DFT results

Formula	Space group	System	Functional	Remark	Surface energy σ [J/m²]
Hf3Si2	P4/mbm	(100) surface, 14.0 Å film	r2SCAN+rVV10	doubtful: it includes the strain energy of another functional's geometry	2.74
(112̄0) In₂Ga₃PAs₄ surface	R3m	6.1 Å film	PET-OMAD-S (machine-learned potential)	-	0.63